Simulation summary

At the ωB97X-D3(BJ) level, gaseous NbCl5(OMe2) (name: pentachloro(dimethyl ether)niobium) shows a Hirshfeld charge on Nb of 0.72 e, a lowest net atomic charge on Cl from Hirshfeld population analysis of -0.19 e, a max. Hirshfeld charge on one Cl atom of -0.11 e and a total Hirshfeld charge on the dimethyl ether ligand of 0.18 e.